Relaxed structures from a DFT study of Fe on Ga's site next to interstitial N in GaN (P63mc)

They can include metastable forms, forms that only their symmetry keeps from distorting, and reference structures, such as a clean host or a free molecule. Many lattices were held, and may come from another functional. Learned potentials proposed many of the starting structures, and made any amorphous part.

A supercell with the defect (1 Fe, 77 Ga and 79 N atoms, charge +2, net moment 4 μB), relaxed in HSE06:
157
Lattice="11.1438 -2.7574 5.1846 -1.592 -8.2721 10.3692 6.3679 -5.5148 -10.3692" pbc="T T T"
N 7.951 -6.432 -8.411
Ga 6.399 -7.378 -7.732
N 6.369 -7.355 -5.802
N 9.531 -7.362 -5.832
N 12.713 -7.359 -5.839
N 4.767 -4.604 -5.833
Ga 6.38 -9.19 -5.176
Ga 4.772 -6.438 -5.175
Ga 7.952 -6.432 -5.172
Ga 11.074 -6.432 -5.186
N 6.375 -9.187 -3.228
N 9.553 -9.188 -3.232
N 12.738 -9.194 -3.221
N 15.912 -9.244 -3.167
N 4.776 -6.436 -3.227
N 7.965 -6.433 -3.227
N 11.148 -6.439 -3.238
N 3.186 -3.677 -3.23
N 6.362 -3.683 -3.24
Ga 4.785 -10.082 -2.593
Ga 7.964 -10.107 -2.591
Ga 11.132 -10.113 -2.589
Ga 9.547 -7.355 -2.587
Ga 12.714 -7.372 -2.56
Ga 15.925 -7.369 -2.586
Ga 6.371 -7.347 -2.59
Ga 4.775 -4.599 -2.591
Ga 7.951 -4.598 -2.602
Ga 14.294 -10.135 -2.541
N 6.41 -12.875 -0.653
N 7.971 -10.104 -0.637
N 11.144 -10.102 -0.638
N 14.32 -10.116 -0.611
N 4.814 -10.036 -0.639
N 3.191 -7.353 -0.64
N 12.739 -7.356 -0.628
N 6.38 -7.332 -0.638
N 9.556 -7.347 -0.636
N 4.781 -4.595 -0.639
N 7.954 -4.595 -0.647
N 11.157 -4.606 -0.647
N 3.18 -1.844 -0.639
Ga 9.555 -3.722 -0.058
Ga 14.328 -11.952 0.005
Ga 7.997 -11.936 0.001
Ga 11.142 -11.934 -0.004
Ga 3.201 -9.168 0.012
Ga 6.408 -9.15 0.01
Ga 9.558 -9.183 0.002
Ga 12.731 -9.194 0.015
Ga 4.782 -6.429 -0.001
Ga 7.967 -6.429 0
Ga 11.147 -6.442 0.005
Ga 14.33 -6.436 0.008
Ga 3.196 -3.681 0
Ga 6.365 -3.678 -0.009
Ga 1.605 -0.928 0.012
Fe 4.937 -11.839 0.054
N 9.552 -3.686 1.941
N 9.541 -14.701 1.95
N 14.325 -11.954 1.96
N 4.777 -11.934 1.985
N 7.957 -11.946 1.954
N 11.135 -11.938 1.954
N 3.186 -9.19 1.957
N 6.374 -9.186 1.961
N 9.548 -9.187 1.956
N 12.735 -9.194 1.96
N 1.597 -6.437 1.95
N 4.779 -6.431 1.954
N 7.963 -6.428 1.957
N 11.144 -6.436 1.956
N 3.185 -3.678 1.953
N 6.371 -3.672 1.954
Ga 6.381 -12.873 2.608
Ga 9.547 -12.863 2.589
Ga 12.724 -12.845 2.569
Ga 4.781 -10.084 2.614
Ga 7.961 -10.107 2.598
Ga 11.138 -10.098 2.589
Ga 14.329 -10.106 2.593
Ga 9.551 -7.354 2.592
Ga 12.743 -7.357 2.587
Ga 3.189 -7.345 2.593
Ga 6.367 -7.35 2.59
Ga 1.601 -4.604 2.596
Ga 4.774 -4.596 2.591
Ga 7.95 -4.599 2.58
Ga 11.154 -4.608 2.586
Ga 3.179 -1.844 2.585
Ga 6.347 -1.839 2.561
N 14.372 -15.104 4.251
N 9.548 -12.867 4.549
N 12.717 -12.815 4.537
N 11.136 -10.081 4.544
N 3.185 -7.354 4.543
N 6.347 -7.372 4.544
N 12.765 -7.377 4.537
N 11.18 -4.665 4.546
N 1.594 -4.598 4.546
N 4.781 -4.591 4.546
N 7.938 -4.625 4.544
N 6.367 -12.87 4.554
N 1.592 -10.112 4.554
N 4.769 -10.113 4.557
N 7.956 -10.112 4.553
N 9.549 -7.353 4.552
N 14.757 -15.998 4.914
Ga 4.769 -11.954 5.179
Ga 7.949 -11.943 5.193
Ga 11.099 -11.882 5.186
Ga 3.182 -9.186 5.191
Ga 6.36 -9.205 5.193
Ga 9.538 -9.188 5.192
Ga 12.752 -9.2 5.184
Ga 7.923 -6.495 5.183
Ga 11.188 -6.514 5.186
Ga 1.604 -6.432 5.182
Ga 4.767 -6.433 5.183
Ga 3.181 -3.682 5.186
Ga 6.358 -3.687 5.206
Ga 12.377 -14.488 5.304
Ga 9.557 -4.113 5.345
N 12.728 -14.705 7.14
N 11.148 -11.953 7.133
N 3.175 -9.188 7.138
N 1.594 -6.429 7.135
N 4.772 -6.43 7.133
N 7.957 -6.436 7.133
N 11.152 -6.441 7.137
N 7.961 -11.948 7.151
N 6.365 -9.196 7.152
N 9.55 -9.194 7.152
Ga 9.555 -12.873 7.77
Ga 12.745 -12.841 7.805
Ga 1.592 -10.114 7.777
Ga 4.759 -10.12 7.757
Ga 7.957 -10.111 7.781
Ga 11.153 -10.109 7.768
Ga 0.02 -7.358 7.761
Ga 3.185 -7.352 7.774
Ga 6.357 -7.349 7.763
Ga 9.553 -7.348 7.769
N 4.751 -10.118 9.71
N 11.161 -10.118 9.72
N 3.197 -7.352 9.727
N 6.365 -7.329 9.713
N 9.558 -7.332 9.72
N 7.958 -10.104 9.778
Ga 6.308 -9.158 10.282
Ga 9.601 -9.16 10.301
Ga 11.146 -11.951 10.369
Ga 3.172 -9.188 10.361
N 11.137 -11.949 12.325
N 6.313 -9.158 12.258
N 9.578 -9.167 12.289
Ga 7.935 -10.081 12.44
